First-principles data

## Ta<sub>2</sub>HfMoP<sub>4</sub> (space group P3m1)
vdW-DF3-opt1 results
ΔH<sub>f</sub>: -0.95 eV atom⁻¹

## SrAlSn (space group P-6m2)
r2SCAN results
lowest ω<sub>opt</sub>(Γ) (< 0 if imaginary): -28.91 cm-1

## Mg<sub>2</sub>SeTe (space group R3m)
SCAN results
calculated E<sub>g</sub>: 2.35 eV

## In<sub>3</sub>NbTe<sub>2</sub> (space group I4/mmm)
MACE-MPA-0 (machine-learned potential) results
remark: doubtful: it relaxed to a cell whose proportions differ from the given one's by over 8%
average volume per atom: 30.5 Å³/atom